F-43m phase of GaP with Zn-for-Ga substitution at 6.25% of the Ga positions (doping level 1.5×10²¹ cm⁻³), periodic dopants in charge state q = 0, undoped lattice parameters from r2SCAN, w/o SOC by HSE06 on r2SCAN geometries (remark: not checked against measurements) => host-core-aligned shift of the valence band maximum (VBM) with doping 0.149 eV, valence-band-edge spectral weight after doping 97 %, zinc character of the valence band edge 2.9 %, energy shift of the bottom of the conduction band on doping, with the cores of the host atoms lined up 0.103 eV, spectral weight PKm(k) of the conduction band edge state 99 %, zinc character of the conduction band edge 2.1 %